{"compound": "gallium indium oxide GaInO3", "space_group": "R32", "system": "+1.5% uniaxial strain along [0001]", "method": "HSE06@PBE", "theoretical band-gap energy [eV]": 3.17, "experiment": "unstrained GaInO3 (β-Ga2O3 type, C2/m): band gap = 3.3 eV (approximate)"}
{"compound": "In2ScSbSe2Te4", "system": "atomically thin sheet", "method": "GGA-PBEsol", "theoretical band-gap energy [eV]": 0.23}